Computed values

| compound | space group | system | experimental value | functional | calculated bandgap energy [eV] |
|---|---|---|---|---|---|
| Cu2ZnGeS4 | Pmn21 | at 12 GPa | Cu2ZnGeS4 (wurtz-stannite, Pmn21) at ambient pressure: band gap 2.25 eV (direct) | Hartree-Fock | 9.3 |
| Li2TiF6 | P42/mnm | +2.4% biaxial strain in the (100) plane, other dimensions held | - | GW (G0W0 from r²SCAN) | 8.8 |
| monoclinic C16H10ZnN4S4 | C2 | -1% biaxial strain in the (010) plane | - | HSE06+D3(BJ) | 3.6 |
| CdI2-type nickel dioxide | - | - | - | HSE06 hybrid DFT | 2.5 |